orthorhombic Zr2SiGe (Pmn21), (100) surface, 7.6 Å slab; GGA-PBEsol; surface formation energy 1.88 J m⁻²
tetragonal TaNb4N5 (I4/m), (001) surface, 4.3 Å slab; PET-MAD-S 1.6 (machine-learned potential); surface formation energy 1.20 J m⁻²
trigonal Sc2GaN3 (P-3m1), (10-10) surface, 5.4 Å slab; GGA-PBE (remark: doubtful: it includes the strain energy of another functional's geometry); surface formation energy 2.22 J m⁻²
GeSi2C2Sn (I-4m2), (100) surface, 6.9 Å film; r2SCAN+rVV10 (remark: doubtful: it includes the strain energy of another functional's geometry); surface formation energy 1.58 J m⁻²
chalcopyrite AgGaTe2, (110) surface, 4.5 Å slab; GGA-PBEsol; surface formation energy 0.28 J m⁻²
TaC (P63mc), (11-20) surface, 6.9 Å film; GGA-PBE; surface formation energy 2.16 J m⁻²; vs experimental value: TaC (phase not stated): mean surface energy 1.29 J/m² (1373 K)
orthorhombic SnSiO4 (Pmn21), (100) surface, 5.9 Å slab; SevenNet-l3i5 (machine-learned potential); surface formation energy 0.57 J m⁻²
ZrPtSn (F-43m), (110) surface, 9.1 Å film; r²SCAN; surface formation energy 1.89 J m⁻²
TiAl (P-3m1), (10-10) surface, 7.7 Å film; GGA-PBE; surface formation energy 1.50 J m⁻²
cubic Al3Ag (Pm-3m), (111) surface, 9.3 Å slab; PBE+D3 (remark: doubtful: it includes the strain energy of another functional's geometry); surface formation energy 0.90 J m⁻²
zincblende HgTe, (110) surface, 9.2 Å slab; GGA-PBE (remark: doubtful: it includes the strain energy of another functional's geometry); surface formation energy 0.11 J m⁻²
orthorhombic Ga4AlAs4Sb (Imm2), (100) surface, 8.3 Å slab; GGA-PBEsol (remark: doubtful: it includes the strain energy of another functional's geometry); surface formation energy 0.68 J m⁻²